Crystal  Case  Functional  net spin magnetization summed over all Hf sites [electrons]  net spin magnetization summed over all Nb sites [electrons]  net spin magnetization summed over all O sites [electrons]  net spin magnetization summed over all Sc sites [electrons]
monoclinic hafnium oxide  Nb replacing Hf next to Sc replacing Hf, -1 charge state, S = 1/2, symmetry close to C1  r2SCAN on HSE06 geometries  0.05  0.75  0.19  0.01